Calculated properties

Compound & Symmetry & Method & Electronic permittivity by independent particles & Spread of the onset of absorption between polarisations [eV] \\
\hline
FeBa$_2$H$_6$ & Fm-3m & r2SCAN with independent particles and r2SCAN's gap & 4.56 & 0.00 \\